formula  space group  case  theory  remark  result
Au3AgO2  R-3m, #166  -  revPBE  -  atomic volume 18.8 Å^3/atom
Al4In2P3As3  Cm, #8  -  WC  -  mh* (harmonic average over directions) 0.233 m_e
Mg2CdZnO4  R3m  -  SevenNet-l3i5 (machine-learned potential)  -  Hill-averaged shear modulus GH 65.98 GPa; VRH-averaged elastic modulus E 172.7 GPa; elastic modulus C11 241.0 GPa; elastic modulus C12 104.5 GPa; elastic modulus C13 95.73 GPa; elastic modulus C33 279.7 GPa
NbReS2Se2  P3m1  -  PBE+D3(BJ)  -  density of states N(E) averaged over approximately EF ± 0.2 eV 0.742 states/eV per atom; electron spin polarization in an energy window around EF 8.51 %; largest single-site spin moment (m_max) 0.176 μ_B
Ni3CoGeSi3  Pm, #6  -  BLYP  -  atomic volume 13.3 Å^3/atom
ordered MoSe0.75Te1.25  P3m1, #156  -  rev-vdW-DF2  doubtful  mh* (harmonic average over directions) 1.994 m_e
Mg2GeSiO6  R3, #146  R3 configuration, 12% heteroatomic pairs  GGA-PBE  -  calculated energy band gap 2.25 eV
Co3PtSi4  R3  -  SevenNet-l3i5 (machine-learned potential)  -  Hill-averaged shear modulus GH 48.30 GPa; VRH-averaged elastic modulus E 135.4 GPa; elastic modulus C11 303.2 GPa; elastic modulus C12 189.8 GPa; elastic modulus C13 189.0 GPa; elastic modulus C33 311.7 GPa
Hg3S2Se  I-4m2, #119  same cell size and shape as Cd3S2Se  GGA-PBEsol  doubtful  elastic modulus C44 18.95 GPa; Poisson's ratio νH in the Hill approximation 0.409; polycrystalline longitudinal sound velocity 3.195 km s⁻¹; vt (polycrystal) 1.253 km s⁻¹; Debye characteristic temperature from elastic data 142.9 K
Sc5BN6  P3m1  -  r²SCAN  doubtful  mh* (harmonic average over directions) 3.098 m_e
TaNBr  -  two-dimensional (2D) nanosheet  GGA-PBEsol  -  density of states N(E) averaged over approximately EF ± 0.2 eV 1.006 states/eV per atom
zinc-blende boron nitride  -  (001) biaxial strain, ε∥ = -2.4%, ε⊥ = 0  GFN1-xTB (tight binding)  -  strain energy 21.41 meV per atom; ⟨σ∥⟩ (tension positive) -25.53 GPa